Q: What does HSE06 ΔSCF on r2SCAN+rVV10 geometries give for a C atom (in CH3; bonded to 3 H, and to Si of the surface) of reacted InMe3 (split into C2H6In (on O) and CH3 (on Si)) on a-SiO2 (4.1 Si-CH3/nm²) (coverage 0.69 per nm²) (remark: its lab check passed, but had no case like this; one small patch, and a learned potential made the glass; other products may be lower)?
A: The EB(C 1s) (adsorbate-free surface E_vac = 0, calibrated to one experimental line) is 289.77 eV.

Task: estimate the r2SCAN ΔSCF on r2SCAN+rVV10 geometries result for a C atom (in C5H7CuO2; bonded to 3 H and C; C-C 1.51 Å) of the adsorbed product of the step Cu(acac)2 → Cu(acac)* + acac* on bare Ru(0001) (coverage 0.99 per nm²) (remark: its lab check passed, but had no case like this; the product may have lower forms).
Answer: C 1s core-level binding energy relative to EF (calibrated against one experimental peak) 284.88 eV